Simulation summary

Crystal	Symmetry	Case	Functional	Remark	Highest-frequency Γ mode without LO–TO splitting [cm-1]
RbMgSbI6	No. 149	-	DFT (PBEsol)	without LO-TO splitting	218
ScAgCuAl	No. 216	-	hybrid DFT (HSE06)	without LO-TO splitting	254
Ba3Hf2O7	No. 139	biaxially strained by -1.5% in the (100) plane	DFT (PBEsol)	without LO-TO splitting	710
BeZn4SeTe4	Imm2	+1% biaxial strain in the (100) plane	DFT (r2SCAN)	without LO-TO splitting	458
wurtzite-stannite ZnAg2SiS4	-	-	DFT (r2SCAN)	without LO-TO splitting	527
NbMo4Pt2Ru	P-4m2	-	hybrid DFT (HSE06)	without LO-TO splitting	272
Sc2InBN4	No. 6	-	PBE0	without LO-TO splitting	1123
rhombohedral double perovskite Ba2BiSbO6	-	-	hybrid DFT (HSE06)	without LO-TO splitting	701
Sn5Pb2Si3	No. 160	in the Sn5Ge2Si3 lattice	DFT (r2SCAN)	without LO-TO splitting	378
MgCu4Te2Se3	P1	-	PET-OMat-S (machine-learned potential)	without LO-TO splitting	272
RbKCd2As2	No. 164	-	DFT (PBEsol)	without LO-TO splitting	192
HgGa4P4Te	No. 160	-	PET-MAD-S 1.6 (machine-learned potential)	without LO-TO splitting	374